Computed values

Q: What does r2SCAN give for the recoil ejection of SiCl from the surface of Si(100)-(2×1), with one Cl on each dimer atom (kick 50° from the outward normal at a random open azimuth to the group SiCl as a whole, which has 3 Si-Si bonds to the surface and whose Si lies 1.94 Å below the highest atom, 1.18 nm² cell at 0 K)?
A: The mean d_Si-Si to the surface prior to the kick is 2.38 angstrom, the intra-group Si-Cl bond length in the unkicked structure is 2.06 angstrom and the initial net Bader charge of the group is -0.06 e.